Calculated properties

[PBE+D3] Rb₂Se₃ in Cmc2₁, #36, (110) slab, 6.2 Å thick film: CBM depth below vacuum = 2.20 eV
[PBE+D3] CdO (cadmium oxide) in F4̄3m, #216, (110) slab, 9.0 Å thick film: CBM depth below vacuum = 4.98 eV
[GGA-PBE] CdZnTe2 in P3m1, (11-20) surface, 8.8 Å film: CBM depth below vacuum = 3.52 eV
[GGA-PBE] orthorhombic tridymite (SiO2) in C2221, (110) surface, 13.1 Å film: CBM depth below vacuum = 4.72 eV; vs observed: SiO2 (amorphous): electron affinity = 0.9 eV (300 K, approximate)